DFT results

BeZnSnSiAs4 (space group I-4)
functional: GGA-PBEsol
formation energy per atom: -0.15 eV/atom

BiSAt (space group P2_1/m)
functional: BEEF-vdW
lowest optical-branch frequency at the BZ center (negative for an imaginary mode): 34.02 cm-1

Ti2Al (space group P-62m)
functional: HSE
remark: without LO-TO splitting
highest phonon wavenumber at q = 0 (without LO–TO splitting): 392 cm-1

PdNiO2 (space group R-3m), (0001)-plane biaxial strain: +1%
functional: HSE
remark: without LO-TO splitting
highest phonon wavenumber at q = 0 (without LO–TO splitting): 643 cm-1

Li2AgBiF6 (space group R3)
functional: r²SCAN
conduction-band effective mass: 0.81 m0

Sr2AuP (space group R3m)
functional: GGA-PBEsol
atomic volume: 30.5 Å3/atom

AgCuHgGeS4 (space group I-4)
functional: LDA
atomic volume: 20.3 Å3/atom

Cd2MgSeTe2 (space group Cm)
functional: r²SCAN
conduction-band effective mass: 0.14 m0

YIn2Ga2N5 (space group Imm2), lattice parameters set to ScIn2Ga2N5 values
functional: HSE
computed minimum direct band gap: 1.927 eV

Zn2OS (space group Pmmn)
functional: LDA
atomic volume: 12.9 Å3/atom

InGa6P7 (space group R3m), (0001)-plane biaxial strain: +2%
functional: HSE
lattice constant a: 3.984 angstrom
cell length c: 66.59 angstrom
calculated density: 4.082 g/cm3
avg. NN distance rNN: 2.381 angstrom
minimum distance from In to its nearest neighbors: 2.493 angstrom
distance from In to its farthest first-shell neighbor: 2.550 angstrom

HfSn2Se6 (space group C2/m)
functional: r2SCAN+D3(BJ)
atomic volume: 26.2 Å3/atom

ScGaZnO4 (space group R3m)
functional: WC
computed band gap Eg: 2.37 eV

AuAsCO (space group P21/m)
functional: LDA
remark: without LO-TO splitting
highest phonon wavenumber at q = 0 (without LO–TO splitting): 1909 cm-1

ErMnCo4 (space group F-43m)
functional: GGA-PBEsol
atomic volume: 13.1 Å3/atom

BaSrAg2Zn2 (space group P-3m1)
functional: r²SCAN
e-ph resistivity at room temperature (I ∥ ab): 16.83 micro-ohm cm
c-axis electron-phonon resistivity at room temperature: 49.52 micro-ohm cm
electron-phonon interaction constant lambda: 0.385
mean free path le of conduction electrons at room temperature: 9.494 nm

TiIr2Ga (space group Fm-3m), lattice parameters set to MnIr2Ga values
functional: PBEsol+SOC
density of states N(E) averaged over approximately EF ± 0.2 eV: 1.144 states/eV per atom

CaZrO3 (calcium zirconium trioxide) (space group R-3)
functional: PBEsol+U
remark: doubtful
hole eff. mass (directional harmonic avg.): 2.391 m0

Heusler NbRu2Ga (space group Fm-3m)
functional: LDA
density of states N(E) averaged over approximately EF ± 0.2 eV: 0.076 states/eV per atom

VPt2Ga (space group Fm-3m)
functional: GGA-PBEsol
formation energy per atom: -0.39 eV/atom

Ta2TiSi2C5 (space group P3m1), -3% biaxial strain in the (11-20) plane
functional: PET-OMAD-S (machine-learned potential)
E_strained − E_unstrained: 26.11 meV atom⁻¹
mean in-plane normal stress in the tension-positive convention: -11.41 GPa

CsRbNa2Se2 (space group P4mm)
functional: PET-OMat-S+D3(BJ) (machine-learned potential)
formation energy per atom: -1.15 eV/atom

TaNbZn2 (space group P4/mmm)
functional: HSE
remark: doubtful
average vF: 7.200 10⁵ m/s

LaYPd2 (space group Pm)
functional: r²SCAN
density of states N(E) averaged over approximately EF ± 0.4 eV: 0.659 states/eV per atom

NaRbK2OI2 (space group I4mm)
functional: r²SCAN
remark: doubtful
hole eff. mass (directional harmonic avg.): 1.760 m0

Cd3Hg2Te5 (space group I-4m2)
functional: HSE
computed band gap Eg: 0.78 eV

Cs2Rb2Br3I (space group Cmmm)
functional: BEEF-vdW
atomic volume: 50.9 Å3/atom

MgZn5S2Te4 (space group P3m1)
functional: GGA-PBEsol
hole eff. mass (directional harmonic avg.): 0.268 m0
isotropic shear modulus μ (Hill approximation): 21.24 GPa
Young's modulus (Voigt–Reuss–Hill average): 56.13 GPa
C11: 85.17 GPa
C12: 35.74 GPa

Nb3Ir5 (space group Amm2)
functional: MACE-MPA-0 (machine-learned potential)
formation energy per atom: -0.51 eV/atom

PbAl2SnO6 (space group Amm2)
functional: OFR2
remark: doubtful
hole eff. mass (directional harmonic avg.): 1.290 m0

Pd3CuNi2In6 (space group R-3)
functional: OFR2
density of states N(E) averaged over approximately EF ± 0.4 eV: 0.423 states/eV per atom

AlB6N4P3 (space group R3m), (0001)-plane biaxial strain: +3%
functional: GFN1-xTB (tight binding)
computed band gap Eg: 0.00 eV